Computed values

At the ωB97M-V/SMD//B3LYP-D4 level, the H3PO4-promoted aqueous-phase hydrolysis of the Si-N linkage in the SiF3-N(CH3)SiH3 cluster representing SiCN (3 additional explicit water molecules, 1 M etchant, associative mechanism) (remark: this method missed its lab check; ωB97M-V's Si-N barriers are far below those from measured etch rates) shows a Gibbs energy barrier at 25 °C (largest rise from the reactants or any minimum reached first) of 48.3 kJ/mol and a log10 of the Eyring rate per bond in s⁻¹ (25 °C, 1 mol/L of etchant) of 4.3. At the r2SCAN-D4/SMD//B3LYP-D4 level, the aqueous-phase hydrolysis of the Sc-O linkage by H3O⁺ in the Sc(OH)F(H2O)-OSc(OH)2(H2O) cluster representing Sc2O3 (hydrolysis in 1 M etchant with 3 extra explicit solvent waters) (remark: this method missed its lab check; the metal has fewer neighbors than in many solids, so may react far more easily than its film; the metal may hold too few waters; ωB97M-V's barriers on metals are below measured ones; forms with a further bridge, which can be much lower, were left out) shows a Gibbs energy barrier at 25 °C (largest rise from the reactants or any minimum reached first) of 40.1 kJ/mol and a log10 of the Eyring rate per bond in s⁻¹ (25 °C, 1 mol/L of etchant) of 5.8. According to r2SCAN-D4/SMD//B3LYP-D4, the aqueous cleavage of the Si-Ge bond of SiH2-Ge on an edge of a ten-atom cage cut from silicon and capped with H, as on a (100) face, with Si elsewhere (a cluster model of SiGe) by HF2⁻ (3 further explicit waters, etchant at 1 mol/L, associative path) (remark: this method missed its lab check; rough, as its top isn't a saddle; ωB97M-V's barriers for Ge and SiGe are far above those from measured etch rates) has a Gibbs energy barrier at 25 °C (largest rise from the reactants or any minimum reached first) of 74.5 kJ/mol and a log10 of the Eyring rate per bond in s⁻¹ (25 °C, 1 mol/L of etchant) of -0.3. At the ωB97M-V/C-PCM//B3LYP-D4 level, the aqueous cleavage of the Ge-Si bond of GeH(SiH3)(OH)-SiH3 (a cluster model of SiGe) by OH⁻ with N(CH3)4⁺ (3 further explicit waters, etchant at 1 mol/L, its parts already together, direct path with no adduct) (remark: this method missed its lab check; ωB97M-V's barriers for Ge and SiGe are far above those from measured etch rates) shows a Gibbs energy barrier at 25 °C (largest rise from the reactants or any minimum reached first) of 78.6 kJ/mol and a log10 of the Eyring rate per bond in s⁻¹ (25 °C, 1 mol/L of preassociated etchant) of -1.0. At the r2SCAN-D4/SMD//B3LYP-D4 level, aqueous-phase oxidative attack of Br2 on the Ge–Ge bond of a GeH2(GeH3)-GeH3 cluster representing germanium (single-step oxidation in 1 M etchant, 3 extra water molecules treated explicitly) (remark: this method missed its lab check; ωB97M-V's barriers for Ge and SiGe are far above those from measured etch rates) shows a Gibbs energy barrier at 25 °C (largest rise from the reactants or any minimum reached first) of 61.6 kJ/mol and a log10 of the Eyring rate per bond in s⁻¹ (25 °C, 1 mol/L of etchant) of 2.0. At the LC-ωPBE-D3(BJ)/SMD//B3LYP-D4 level, the aqueous cleavage of the Si-N bond of Si(NH2)3-NH2 (a cluster model of silicon nitride) by HF (2 further explicit waters, etchant at 1 mol/L, associative path) (remark: this method missed its lab check; ωB97M-V's Si-N barriers are far below those from measured etch rates) shows a Gibbs energy barrier at 25 °C (largest rise from the reactants or any minimum reached first) of 20.6 kJ/mol and a log10 of the Eyring rate per bond in s⁻¹ (25 °C, 1 mol/L of etchant) of 9.2. At the ωB97M-V/C-PCM//B3LYP-D4 level, Zn-O bond cleavage in Zn(OH)(H2O)2-OZn(OH)(H2O)2 (a cluster model for In, Ga, Zn or Sn oxides such as IGZO or ITO) by H2PO4⁻ in aqueous solution (explicit solvation by 3 further H2O, 1 mol dm⁻³ etchant, mechanism in which the metal first coordinates the new ligand) (remark: this method missed its lab check; the metal has fewer neighbors than in many solids, so may react far more easily than its film; the metal may hold too few waters; ωB97M-V's barriers on metals are below measured ones; forms with a further bridge, which can be much lower, were left out) shows a Gibbs energy barrier at 25 °C (largest rise from the reactants or any minimum reached first) of 33.9 kJ/mol and a log10 of the Eyring rate per bond in s⁻¹ (25 °C, 1 mol/L of etchant) of 6.9. According to r2SCAN-D4/SMD//B3LYP-D4, the aqueous oxidation of the Si-H bond of Si(SiH3)F2-H (a cluster model of silicon) by H2O2 with HCl (3 further explicit waters, etchant at 1 mol/L, its parts already together, multistep oxidation) (remark: this method missed its lab check) has a Gibbs energy barrier at 25 °C (largest rise from the reactants or any minimum reached first) of 56.9 kJ/mol and a log10 of the Eyring rate per bond in s⁻¹ (25 °C, 1 mol/L of preassociated etchant) of 2.8. At the LC-ωPBE-D3(BJ)/SMD//B3LYP-D4 level, the aqueous cleavage of the Si-Si bond of SiH2F-SiH3 (a cluster model of silicon) by HF with H3O⁺ (3 further explicit waters, etchant at 1 mol/L, its parts already together, an alternative to the lowest path found, direct path with no adduct) (remark: this method missed its lab check) shows a Gibbs energy barrier at 25 °C (largest rise from the reactants or any minimum reached first) of 135.3 kJ/mol. According to ωB97M-V/C-PCM//B3LYP-D4, the aqueous oxidation of the Si-P bond of SiH2(OH)-PH2 (a cluster model of phosphorus-doped silicon) by peracetic acid (3 further explicit waters, etchant at 1 mol/L, a second alternative to the lowest path found, multistep oxidation) (remark: this method missed its lab check) has a Gibbs energy barrier at 25 °C (largest rise from the reactants or any minimum reached first) of 105.6 kJ/mol. At the LC-ωPBE-D3(BJ)/SMD//B3LYP-D4 level, Ge-N cleavage by aqueous OH⁻ etchant on surface-oxidized Ge nitride (surface cluster model GeF3-NHGe(OH)3) (3 additional explicit water molecules, 1 M etchant, associative mechanism) (remark: this method missed its lab check) shows a Gibbs energy barrier at 25 °C (largest rise from the reactants or any minimum reached first) of 41.7 kJ/mol and a log10 of the Eyring rate per bond in s⁻¹ (25 °C, 1 mol/L of etchant) of 5.5. At the r2SCAN-D4/SMD//B3LYP-D4 level, the aqueous cleavage of the Si-O bond of Si(OH)F2-OSi(OH)3 (a cluster model of SiO2) by water (helped by NH3) (3 further explicit waters, etchant at 1 mol/L, associative path) (remark: this method missed its lab check) shows a Gibbs energy barrier at 25 °C (largest rise from the reactants or any minimum reached first) of 49.3 kJ/mol and a log10 of the Eyring rate per bond in s⁻¹ (25 °C, 1 mol/L of etchant) of 4.2. At the PBE0-D3(BJ)/SMD//B3LYP-D4 level, HF-assisted hydrolysis of the Si-Br bond of SiH2(SiH3)-Br (cluster model of halogen-etched Si) in water (3 additional explicit water molecules, 1 M etchant, associative mechanism) (remark: this method missed its lab check; another of the molecules may react from a side branch more easily; rough, as its top isn't a saddle) shows a Gibbs energy barrier at 25 °C (largest rise from the reactants or any minimum reached first) of 32.0 kJ/mol and a log10 of the Eyring rate per bond in s⁻¹ (25 °C, 1 mol/L of etchant) of 7.2. According to ωB97M-V/SMD//B3LYP-D4, the wet-etch step in which aqueous H3PO4 breaks the In-O bond of In(OH)2(H2O)-OZn(OH)(H2O)2 (cluster model of an IGZO- or ITO-type oxide of In, Ga, Zn or Sn) (explicit solvation by 3 further H2O, 1 mol dm⁻³ etchant, mechanism in which the metal first coordinates the new ligand) (remark: this method missed its lab check; the metal has fewer neighbors than in many solids, so may react far more easily than its film; the metal may hold too few waters; ωB97M-V's barriers on metals are below measured ones; forms with a further bridge, which can be much lower, were left out) has a Gibbs energy barrier at 25 °C (largest rise from the reactants or any minimum reached first, even off the path) of 35.9 kJ/mol and a log10 of the Eyring rate per bond in s⁻¹ (25 °C, 1 mol/L of etchant) of 6.5. At the LC-ωPBE-D3(BJ)/SMD//B3LYP-D4 level, Cd-Se bond oxidation in an aqueous medium with H2O2 as the oxidizing agent (CdSe represented by a Cd(OH)(H2O)2-SeH cluster) (3 further explicit waters, etchant at 1 mol/L, a second alternative to the lowest path found, multistep oxidation) (remark: this method missed its lab check; the vibrations don't confirm a saddle; the metal has fewer neighbors than in many solids, so may react far more easily than its film; the metal may hold too few waters; ωB97M-V's barriers on metals are below measured ones) shows a Gibbs energy barrier at 25 °C (largest rise from the reactants or any minimum reached first) of 144.8 kJ/mol. At the ωB97M-V/C-PCM//B3LYP-D4 level, the wet chemical oxidation of the Si-Ge bond in SiGe (cluster model SiF3-Ge(GeH3)3) by HO2⁻ in water (microsolvated by 3 additional H2O, c(etchant) = 1 mol/L, oxidation in multiple steps) (remark: this method missed its lab check; another path, with a much lower barrier, may be taken instead; ωB97M-V's barriers for Ge and SiGe are far above those from measured etch rates) shows a Gibbs energy barrier at 25 °C (largest rise from the reactants or any minimum reached first) of 34.2 kJ/mol and a log10 of the Eyring rate per bond in s⁻¹ (25 °C, 1 mol/L of etchant) of 6.8. At the LC-ωPBE-D3(BJ)/SMD//B3LYP-D4 level, HF2⁻-induced splitting of SiH2(GeH3)-GeH3 (SiGe model cluster) at its Si–Ge bond under aqueous conditions (extra explicit waters: 4, etchant: 1 M, mechanism: associative, path: alternative to the lowest found) (remark: this method missed its lab check; rough, as a constrained structure stands in for a saddle; ωB97M-V's barriers for Ge and SiGe are far above those from measured etch rates) shows a Gibbs energy barrier at 25 °C (largest rise from the reactants or any minimum reached first) of 105.0 kJ/mol. At the r2SCAN-D4/SMD//B3LYP-D4 level, H3PO4-mediated Ta–O bond scission in the Ta2O5 model cluster TaO(OH)2-OTaO(OH)2 in water (no additional explicit H2O molecules, 1 mol/L etchant, path in which the incoming group first binds to the metal) (remark: this method missed its lab check; the metal has fewer neighbors than in many solids, so may react far more easily than its film; the metal may hold too few waters; ωB97M-V's barriers on metals are below measured ones; forms with a further bridge, which can be much lower, were left out) shows a Gibbs energy barrier at 25 °C (largest rise from the reactants or any minimum reached first) of 61.6 kJ/mol and a log10 of the Eyring rate per bond in s⁻¹ (25 °C, 1 mol/L of etchant) of 2.0. At the r2SCAN-D4/SMD//B3LYP-D4 level, the acidic hydrolysis of Si(SiH3)3–F (a cluster model for Si after halogen-based etching) at its Si–F bond by H3O⁺ in water (adduct-free direct pathway, 1 M etchant, 6 added explicit waters) (remark: this method missed its lab check; probably too high, as the hydronium must stay beside the bond) shows a Gibbs energy barrier at 25 °C (largest rise from the reactants or any minimum reached first) of 58.7 kJ/mol and a log10 of the Eyring rate per bond in s⁻¹ (25 °C, 1 mol/L of etchant) of 2.5. At the ωB97M-V/C-PCM//B3LYP-D4 level, the aqueous reaction in which H2O2 combined with NH3 oxidizes the silicon–silicon bond of SiH2(OH)-SiH3 (a molecular model of silicon) (3 additional explicit water molecules, 1 M preassociated etchant, stepwise oxidation) (remark: this method missed its lab check) shows a Gibbs energy barrier at 25 °C (largest rise from the reactants or any minimum reached first) of 54.9 kJ/mol and a log10 of the Eyring rate per bond in s⁻¹ (25 °C, 1 mol/L of preassociated etchant) of 3.2. At the ωB97M-V/C-PCM//B3LYP-D4 level, the breaking of the silicon-silicon bond in Si(SiH3)3-SiH3 (a molecular model of silicon) by the NH2O⁻ ion in water (3 additional explicit water molecules, 1 M etchant, associative mechanism) (remark: this method missed its lab check) shows a Gibbs energy barrier at 25 °C (largest rise from the reactants or any minimum reached first) of 81.9 kJ/mol and a log10 of the Eyring rate per bond in s⁻¹ (25 °C, 1 mol/L of etchant) of -1.6. According to PBE0-D3(BJ)/SMD//B3LYP-D4, OH⁻-induced splitting of MoO2(OH)-OMoO2OH (MoO3 model cluster) at its Mo–O bond under aqueous conditions (1 M etchant, no further explicit water, hydrolysis) (remark: this method missed its lab check; the metal has fewer neighbors than in many solids, so may react far more easily than its film; the metal may hold too few waters; with so few waters the barrier may be far off; ωB97M-V's barriers on metals are below measured ones; forms with a further bridge, which can be much lower, were left out) has a Gibbs energy barrier at 25 °C (largest rise from the reactants or any minimum reached first) of 26.9 kJ/mol and a log10 of the Eyring rate per bond in s⁻¹ (25 °C, 1 mol/L of etchant) of 8.1. According to DLPNO-CCSD(T)/CBS//B3LYP-D4 plus ωB97M-V/SMD solvation, Si-H bond oxidation by H2O2 together with NH3 in water, with the Si(SiH3)(OH)2-H cluster representing silicon (3 additional explicit water molecules, 1 M preassociated etchant, stepwise oxidation) (remark: this method missed its lab check) has a Gibbs energy barrier at 25 °C (largest rise from the reactants or any minimum reached first) of 65.9 kJ/mol and a log10 of the Eyring rate per bond in s⁻¹ (25 °C, 1 mol/L of preassociated etchant) of 1.3. According to PBE0-D3(BJ)/SMD//B3LYP-D4, the aqueous cleavage of the Si-C bond of SiH-CH2 at a corner of the cage Si4(CH2)6, whose other corners bear H (a cluster model of SiC) by acid hydrolysis with H3O⁺ (dissociative mechanism, 3 additional explicit waters, etchant concentration 1 mol/L) (remark: this method missed its lab check; probably too high, as the hydronium must stay beside the bond) has a Gibbs energy barrier at 25 °C (largest rise from the reactants or any minimum reached first) of 174.5 kJ/mol and a log10 of the Eyring rate per bond in s⁻¹ (25 °C, 1 mol/L of etchant) of -17.8. At the PBE0-D3(BJ)/SMD//B3LYP-D4 level, the aqueous cleavage of the Si-Si bond of SiF2-Si on an edge of a ten-atom cage cut from silicon and capped with H, as on a (100) face (a cluster model of silicon) by F⁻ with NH4⁺ (3 further explicit waters, etchant at 1 mol/L, its parts already together, an alternative to the lowest path found, associative path) (remark: this method missed its lab check; rough, as a constrained structure stands in for a saddle) shows a Gibbs energy barrier at 25 °C (largest rise from the reactants or any minimum reached first) of 51.9 kJ/mol. According to LC-ωPBE-D3(BJ)/SMD//B3LYP-D4, the aqueous cleavage of the Si-Ge bond of SiH-Ge at a corner of a ten-atom cage cut from silicon and capped with H, as on a (111) face, with Si elsewhere (a cluster model of SiGe) by F⁻ (3 additional explicit water molecules, 1 M etchant, associative mechanism) (remark: this method missed its lab check; ωB97M-V's barriers for Ge and SiGe are far above those from measured etch rates) has a Gibbs energy barrier at 25 °C (largest rise from the reactants or any minimum reached first) of 114.2 kJ/mol and a log10 of the Eyring rate per bond in s⁻¹ (25 °C, 1 mol/L of etchant) of -7.2. At the LC-ωPBE-D3(BJ)/SMD//B3LYP-D4 level, Si-Si bond cleavage in Si(OH)3-SiH(SiH3)2 (a cluster model of silicon) by HF in aqueous solution (3 additional explicit water molecules, 1 M etchant, associative mechanism) (remark: this method missed its lab check) shows a Gibbs energy barrier at 25 °C (largest rise from the reactants or any minimum reached first) of 80.3 kJ/mol and a log10 of the Eyring rate per bond in s⁻¹ (25 °C, 1 mol/L of etchant) of -1.3. According to ωB97M-V/C-PCM//B3LYP-D4, HCl-mediated In–O bond scission in the In2O3 model cluster InCl2(H2O)-OIn(OH)2(H2O) in water (extra explicit H2O: 3, etchant: 1 mol/L, preassociated, pathway: metal binds incoming ligand first) (remark: this method missed its lab check; the metal has fewer neighbors than in many solids, so may react far more easily than its film; the metal may hold too few waters; ωB97M-V's barriers on metals are below measured ones; forms with a further bridge, which can be much lower, were left out) has a Gibbs energy barrier at 25 °C (largest rise from the reactants or any minimum reached first) of 48.8 kJ/mol and a log10 of the Eyring rate per bond in s⁻¹ (25 °C, 1 mol/L of preassociated etchant) of 4.2. At the r2SCAN-D4/SMD//B3LYP-D4 level, the aqueous oxidation of the Si-As bond of SiH2(OH)-AsH2 (a cluster model of arsenic-doped silicon) by ClO⁻ (single-step oxidation in 1 M etchant, 3 extra water molecules treated explicitly) (remark: this method missed its lab check; only the oxidant's O transfer was searched, and its Cl transfer may be much faster) shows a Gibbs energy barrier at 25 °C (largest rise from the reactants or any minimum reached first) of 32.6 kJ/mol and a log10 of the Eyring rate per bond in s⁻¹ (25 °C, 1 mol/L of etchant) of 7.1. At the LC-ωPBE-D3(BJ)/SMD//B3LYP-D4 level, the aqueous cleavage of the Si-N bond of Si(OSi(OH)3)(OH)2-NHSiH3 (a cluster model of nitride with silica on it) by water (helped by NH3) (3 additional explicit water molecules, 1 M etchant, associative mechanism) (remark: this method missed its lab check; ωB97M-V's Si-N barriers are far below those from measured etch rates) shows a Gibbs energy barrier at 25 °C (largest rise from the reactants or any minimum reached first) of 55.6 kJ/mol and a log10 of the Eyring rate per bond in s⁻¹ (25 °C, 1 mol/L of etchant) of 3.1. According to r2SCAN-D4/SMD//B3LYP-D4, H3PO4-mediated Si–O bond scission in the SiO2 model cluster Si(OH)3-OSi(OH)3 in water (with 1 more explicit water and 1 M etchant, adduct-forming associative path) (remark: this method missed its lab check) has a Gibbs energy barrier at 25 °C (largest rise from the reactants or any minimum reached first) of 75.6 kJ/mol and a log10 of the Eyring rate per bond in s⁻¹ (25 °C, 1 mol/L of etchant) of -0.4. According to ωB97M-V/SMD//B3LYP-D4, Si-Ge bond oxidation in an aqueous medium with H2O2 as the oxidizing agent (SiGe represented by a SiH(OH)2-GeH3 cluster) (1 M etchant, 3 extra explicit solvent waters, competing path to the lowest found, oxidation in multiple steps) (remark: this method missed its lab check; ωB97M-V's barriers for Ge and SiGe are far above those from measured etch rates) has a Gibbs energy barrier at 25 °C (largest rise from the reactants or any minimum reached first) of 100.9 kJ/mol.